Computed values

[MACE-MPA-0 (machine-learned potential)] Ga2AlB2P5 [Cm] (remark: without LO-TO splitting): highest phonon wavenumber at q = 0 (without LO–TO splitting) = 506 cm-1
[r2SCAN meta-GGA] orthorhombic calcium metagermanate perovskite, -2.25% biaxial (100) strain at constant perpendicular cell length (remark: without LO-TO splitting): highest phonon wavenumber at q = 0 (without LO–TO splitting) = 853 cm-1
[GGA-PBEsol] ordered BeSn0.5Ge0.5As2 [I-4], +2% biaxial (001) strain at constant perpendicular cell length (remark: without LO-TO splitting): highest phonon wavenumber at q = 0 (without LO–TO splitting) = 520 cm-1
[r2SCAN meta-GGA] V4In3 [P6/mmm] (remark: not the ground state; doubtful; without LO-TO splitting): highest phonon wavenumber at q = 0 (without LO–TO splitting) = 397 cm-1